Computed values

According to GGA-PBEsol, Ir₈Pd [I4/mmm, No. 139] has a lowest optical phonon at the zone centre (negative if imaginary) of 119.7 cm⁻¹.

According to WC, CrCuAl [P4/nmm, No. 129] has a calculated band gap of 0.00 eV.